Calculated properties

CaMgZn2Al (I-4m2), under biaxial strain of -0.75% in the (001) plane by HSE06 → minimum optical phonon frequency ω_min at the Γ point (imaginary modes negative) 105.6 cm⁻¹
Ti3C (R-3c) by MACE-MPA-0 (machine-learned potential) → minimum optical phonon frequency ω_min at the Γ point (imaginary modes negative) 107.5 cm⁻¹
Ge7C (Amm2) by GGA-PBEsol → formation enthalpy 0.33 eV/atom
Pt2In2Sn (P-3m1) by PET-MAD-S 1.6 (machine-learned potential) → C44 34.48 GPa, Poisson's ratio (Voigt–Reuss–Hill average) 0.378, vL (polycrystal) 3.376 km s⁻¹, speed of sound (shear waves, polycrystal) 1.495 km s⁻¹, Debye temperature from elastic constants 183.3 K
BaCa3S4 (P4/mmm) by LDA → volume 24.3 Å3/atom
CuZr3N4 (I4/mmm) by HSE06 → volume 11.6 Å3/atom
AgSb3 (R-3m) by optB88-vdW → calculated energy gap 0.00 eV
CuSn2 (C2/m) by LDA → volume 20.0 Å3/atom